First-principles data

## tetragonal HfO₂, vanadium substituting for hafnium
hybrid DFT (HSE06) results
remark: not converged with the cell's size; less sure for a partly filled d or f shell; the host's gap may be too narrow; this method missed its lab check
(-2/-3) triple acceptor level above the valence band: 5.63 eV
(-2/-3) triple acceptor level below the conduction band: 0.71 eV

## TiSi₂O₆ with an amorphous structure, one Xe atom, most stable location in one simulation box, center-to-nearest-atom distance in undisturbed glass: 3.24 Å, shortest contact: Xe···O 3.39 Å
r2SCAN+rVV10 results
remark: not checked against measurements; a learned potential made the glass; bonds of the glass change
gas insertion energy E_ins (w.r.t. the free gas, negative for binding): -0.34 eV
zero-point vibrational energy (ZPVE) correction to the solution energy: 0.01 eV

## ZrSiO4 (I41/amd), vacancy of Si, charge 0, spin 1, about C1 symmetry, nucleus: O with 1 Si at 1.64 Å and 2 Zr at 2.17 to 2.24 Å, 2.65 Å from the atom with the most spin
r2SCAN on HSE06 geometries results
remark: a lower, rearranged state exists; the state is in doubt
quadrupolar coupling constant χ of oxygen-17: -2.25 MHz
Voronoi spin population of the atom: 0.024 electrons

## A-type La₂O₃, antimony substituting for lanthanum (SbLa), net magnetization 1 μB (q = -1), 0 μB (q = -2), metastable geometry for q = -2
DFT (r2SCAN) results
remark: one charge is never the lowest (negative U); such barriers missed their lab check, and real ones can be far lower
classical electron-capture energy barrier from the crossing of the configuration-coordinate curves, initial charge -1: 0.00 eV
Marcus-theory energy barrier to electron capture, initial charge -1: 0.00 eV

## cyclo[C(CCH₂)CCHCHCH](ads) on CoSi₂(110), Co/Si-terminated
rev-vdW-DF2 results
net atoms-in-molecules (AIM) charge of the adsorbate: -1.74 e
ΔΦ (after minus before adsorption) at one adsorbate per 1.21 nm²: -0.41 eV
highest harmonic vibrational frequency of the adsorbate: 3130 cm⁻¹

## (101) face of α-cristobalite (SiO₂) bearing 4.9 single silanols (≡Si–OH) per square nanometre, reaction O-SiH2(NEt2)* + H2O → O-SiH(NEt2)(OH)* + H2 (co-reactant's ligand exchange; following O-H* + SiH2(NEt2)2 → O-SiH2(NEt2)* + HNEt2; the grafted Si is bonded to one O of the surface), simulation cell of area 1.63 nm²
HSE06-D3(BJ)//r2SCAN+rVV10 results
remark: not checked against measurements; includes a rearrangement after desorption
E_des of the gas-phase product: -0.44 eV

## H-covered diamond(110), reaction NH2(g) + H* → NH3(g) (abstraction by a radical) at a surface C atom, 1.07 nm² cell
RPBE//r2SCAN+rVV10 results
remark: r2SCAN+rVV10 missed its lab check on barriers
surface reaction barrier from the adsorbed reactant, E_act: 0.14 eV
transition state energy with respect to the isolated reactants: 0.16 eV
reverse reaction barrier relative to the adsorbed product state: 0.89 eV
overall energy barrier including desorption (largest rise from any state to a later one): 0.16 eV

## h-BN (P63/mmc), Al on B's site next to N on B's site, at the measured lattice, charge +1, spin 1/2, about C1 symmetry, nucleus: N with 1 N at 1.38 Å and 2 B at 1.46 to 1.48 Å, 1.38 Å from the atom with the most spin
hybrid DFT (HSE06) results
¹⁴N isotropic hyperfine coupling constant: 2.21 MHz
nitrogen-14 anisotropic hyperfine parameter (A∥ − a)/2: 6.02 MHz
quadrupolar coupling constant CQ for nitrogen-14: 5.22 MHz
asymmetry of the EFG tensor: 0.26
Voronoi spin population of the atom: 0.096 electrons
s-projected spin magnetization within the atom's PAW sphere: 0.002 electrons

## aqueous-phase [Cu(NH₃)₃(H₂O)₃]3+, six-coordinate octahedral, total spin 0
ωB97M-V/SMD//B3LYP-D4 with no outer waters results
partial charge on Cu from IAO population analysis: 1.52 e
average IAO charge per NH3 ligand: 0.40 e
average intrinsic atomic orbital (IAO) charge per coordinated water molecule: 0.10 e
IAO charge on the most positive H: 0.459 e

## the reaction Rh(acac)(cod)* + H* → Rh(cod)* + Hacac* on Rh(100), Hacac: acetylacetone (enol), acac: acetylacetonate, cod: 1,5-cyclooctadiene
harmonic transition-state theory on RPBE//rev-vdW-DF2 results
remark: the saddle is only one stage's, and another may be higher; DFT didn't follow the whole path
log10(kf/s⁻¹) at 200 °C, per site at unit coverages: 4.0
log10(kf/s⁻¹) at 300 °C, per site at unit coverages: 5.7
log10(kf/s⁻¹) at 400 °C, per site at unit coverages: 6.8
log10(k_rev/s⁻¹) at 300 °C, per site at unit coverages: -0.8

## the aqueous oxidation of the Si-Si bond of SiH(OH)-SiH2 in the ring SiH(OH)(SiH2)5 (a cluster model of amorphous silicon) by H2O2, 3 further explicit waters, etchant at 1 mol/L, multistep oxidation
LC-ωPBE-D3(BJ)/SMD//B3LYP-D4 results
remark: this method missed its lab check; the change with temperature is unreliable
log10 of the Eyring rate constant per bond (s⁻¹) at 80 °C and 1 M etchant: -4.5

## hydrogenated amorphous silicon carbide (a-SiC:H, 42 at.% H, Si₄₀C₄₄H₆₀ cell), reaction Si-CH3 + CH3OH → Si-OCH3 + CH4 of one molecule with one Si-CH3 bond, at a representative 1.86 Å Si–C bond, with the attacked Si coordinated by 4 C, and the leaving C by 3 H and 1 Si at 107°, 113° and 114° to that bond
rev-vdW-DF2 on r2SCAN+rVV10 geometries results
remark: not checked against measurements; the glass is a bond-switching model
energy of the pre-reaction complex relative to the gas-phase molecule and the bare glass: 0.36 eV

## bare (111)-oriented aluminum surface, ordered monolayer of the thiol C6H5F9S (R-SH → RS* + ½ H2, R = 1H,1H,2H,2H-perfluorohexyl), grafting density 2.9 molecules/nm², 1 per simulation cell
optB88-vdW on rev-vdW-DF2 geometries results
remark: not checked against measurements; a thicker slab binds a little more weakly
average reaction energy per adsorbate (uncoated surface and gas as reference, negative = favourable): -1.90 eV

## near-interfacial V_O in an amorphous La₂O₃/HfO₂ bilayer, both layers amorphous, site in the amorphous La₂O₃ film, 3.5 Å off interface 1, CN = 4 (La)
hybrid DFT (HSE06) results
remark: one site in one model; this method missed its lab check
Fermi-contact term A_iso for La-139, atom of highest spin density, q = +1: 557.4 MHz

## AlClI₃ adsorbate on Ni₂Al₃(101̄1), Al-terminated
r2SCAN+rVV10//rev-vdW-DF2 results
remark: the same calculation in rev-vdW-DF2 missed its lab check; an adsorbate has partly split; some starts fell apart, so it may be short-lived
energy of formation from Al(s), HCl(g), HI(g) and H₂(g): -7.40 eV

## reactant complex (RC) for Al(N(CH₃)₂)3 + Cl → Al(CH₃NCH₂)(N(CH₃)₂)2 + HCl, a gas-phase abstraction, S = 1/2
ωB97X-D3(BJ) results
carbon–hydrogen distance for the bond that the reaction cleaves: 1.10 Å
MBO of the C–H bond that breaks in the reaction: 0.94
d(Cl–H) for the bond formed by the reaction: 2.84 Å
Mayer bond order for the chlorine–hydrogen bond established in the course of the reaction: 0.00